First-principles data

Q: What does r²SCAN+D3(BJ) give for TaRe3S4Se4 (space group P3m1)?
A: The magnetization M is 0.1 μB/atom.

Task: estimate the LDA result for Fe$_3$PtNi$_2$ (space group P3m1).
Answer: magnetization M 1.6 μB/atom